W$_2$NbTaS$_8$ [Pmm2, no. 25] was studied in r2SCAN+rVV10, where its free-carrier plasma energy without interband screening equals 2.12 eV, its lowest of the three principal unscreened plasma energies equals 0.46 eV, its ħω of the lowest plasmon equals 0.98 eV, its extent of the optically clear region above the plasmon energy equals 0.00 eV, its solar energy absorption of an opaque layer equals 69 % and its T$_{vis}$ of a 10 nm film equals 64 %.